Calculated properties

Formula  Symmetry  Case  Method  Remark  Result
N vacancy near the interface of SiO2 on the polar faces of Al0.25Ga0.75N  -  5.9 Å into the Al0.25Ga0.75N from interface 2, the N face, (000-1), of Al0.25Ga0.75N against SiO2, total charge +2, reaction: H in the N vacancy → the vacancy + H on a nearby anion  HISS + transition-state theory with a kT/h prefactor  one path at one site in one model; the products have a lower arrangement; not checked against measurements  log10 of the ZPE-corrected reverse rate constant in s⁻¹ at 125 °C 3.2; log10 of the ZPE-corrected reverse rate constant in s⁻¹ at 400 °C 7.4
ordered Ga0.25Al0.75P  P-43m, No. 215  Se-for-P substitution (Se_P), an ordered alloy  r2SCAN with HSE06 band edges + a hydrogenic model with r2SCAN's band mass  this method missed its lab check  (0/+) thermodynamic transition level above the valence band edge 2.16 eV; donor ionization energy (0/+) 0.15 eV
an extra Ge atom in amorphous W2C  -  relaxed from the largest voids, mean over sites  RPBE on r2SCAN geometries  the same calculation in r2SCAN missed its lab check; a learned potential made the glass; an estimate, as the glass settled further at some sites; single hops understate the barrier to diffusion  insertion energy at the transition state of the easiest hop, with respect to bulk Ge 3.29 eV
amorphous 1:4:1 indium-gallium-zinc oxide  -  O atom (neighbours Ga at 1.84 Å (which has 4 O), Ga at 1.87 Å (4 O), Ga at 1.88 Å (4 O); 2.55 Å from the defect) at an O vacancy (charge 0; the missing O was bonded to 3 Ga; nearest metals Ga at 1.4 Å, Ga at 1.7 Å, Ga at 2.4 Å, Ga at 3.5 Å and In at 3.6 Å)  DFT-r2SCAN  not checked against measurements; a learned potential made the glass; with the core hole its sign may differ  initial-state chemical shift of the O 1s binding energy from its mean in the defect-free film 0.81 eV; initial-state O 1s core-level binding energy shift relative to the same atom in the defect-free structure 0.43 eV
OH- and H-passivated Si(100)-2×1 (one of each per dimer, OH lining one side of the row and H the other)  -  Cl atom (bonded to Nb; Cl-Nb 2.27 Å) of intact adsorbed NbCl5, coverage 0.85 per nm²  r2SCAN ΔSCF on r2SCAN+rVV10 geometries  its lab check passed, but had no case like this; the surface is metastable, as it has a lower form; less sure, as electrons probably drifted into a level that the hole pulls down  BE(Cl 2p3/2) relative to E_vac of the surface prior to adsorption (single-line experimental calibration) 203.73 eV
2H-tungsten(IV) selenide  -  Ta-for-W substitution complexed with interstitial H (Ta_W–H_i), 2H polytype, at the measured lattice, charge 0, C2v symmetry  RPBE  -  average H–W bond length over 2 bonds to the defect H 1.897 Å
the reaction Mo(C6H6)(CO)3* → Mo(cyclo[CCHCHCHCHCH])(CO)3* + H* on Mo(110) precovered with 9.1 CO per nm²  -  1.75 nm² cell  harmonic transition-state theory on optB88-vdW//rev-vdW-DF2  the same calculation in rev-vdW-DF2 missed its lab check on clean surfaces' barriers; the barrier may be too high, as the path starts above the reactants' lowest state; may be too fast, as any rise to the separated fragments isn't counted  log10(k_f/s⁻¹) at 200 °C -16.2; log10(k_f/s⁻¹) at 300 °C -10.8; log10(k_f/s⁻¹) at 400 °C -7.1
reaction Ti(N(CH3)2)3(Cp)* + H* → Ti(N(CH3)2)3* + CpH* on N/Ti-terminated TiN(100)  -  -  rev-vdW-DF2  this method puts whole depositions too far uphill  ΔE_rxn (species adsorbed separately) -1.02 eV
(0001)-oriented α-Al2O3 with a hydroxylated surface, 15.3 bridge-bonded OH per nm²  -  reaction (O)2Al(OiPr)* + H2O → (O)2Al(OH)* + iPrOH (co-reactant's ligand exchange; following O-H* + AlMe2(OiPr) → O-AlMe(OiPr)* + CH4 and then O-H* + O-AlMe(OiPr)* → (O)2Al(OiPr)* + CH4; the grafted Al is bonded to two O and one OH of the surface), 1.37 nm² cell  r2SCAN+rVV10  -  ΔE_ZPE of the intrinsic activation barrier (adsorbed state → TS) -0.10 eV; change in the transition-state energy on including ZPE, versus separated reactants 0.02 eV; change in the pre-reaction adsorption energy on including ZPE 0.12 eV; zero-point vibrational contribution to the energy of reaction, from isolated reactants to isolated products 0.04 eV
rhombohedral lanthanum aluminium oxide  R-3c, No. 167  Mg-for-Al substitution complexed with an Al vacancy defect (Mg_Al–Vac_Al), in its lowest form at each charge  DFT-HSE06  rough, as the host's stress is far from linear; the pair may not be bound; not checked against measurements  ΔE^f (q = -4, E_F = E_v, hydrostatic, ΔV/V_0 = -1.5%) 330 meV; ΔE^f (q = -4, E_F = E_v, hydrostatic, ΔV/V_0 = +1.5%) -343 meV; ΔE_form (+2% biaxial strain, (001) plane, q = -4, E_F at VBM) -1124 meV; formation enthalpy change of the defect in charge state -4 with uniaxial loading along [100] to -1% strain, preferred orientation, Fermi energy at the valence-band edge -256 meV; formation enthalpy change of the defect in charge state -4 with uniaxial loading along [100] to +1% strain, preferred orientation, Fermi energy at the valence-band edge -238 meV
4H-carborundum  P63mc, No. 186  Be-for-C substitution (Be_C), 4H polytype, charge +1, spin 3/2, on the quasi-cubic site of C, about C3v symmetry, nucleus: Si with 4 C at 1.87 to 1.90 Å, 4.76 Å from the atom with the most spin, mean of 3 alike  r2SCAN on HSE06 geometries  this charge is never the stable one; the isotropic part lacks core polarization  ²⁹Si isotropic hyperfine coupling constant -5.36 MHz; axial component b of the ²⁹Si hyperfine tensor (A∥ = a + 2b) -1.16 MHz
Si2N2O  Cmc21  N on O's site next to O on N's site, charge +1, spin 1/2, about C1 symmetry, nucleus: Si with 3 N at 1.66 to 1.70 Å and 1 O at 1.78 Å, 1.66 Å from the atom with the most spin  r2SCAN on HSE06 geometries  -  site spin magnetisation (Voronoi-cell integration) -0.003 electrons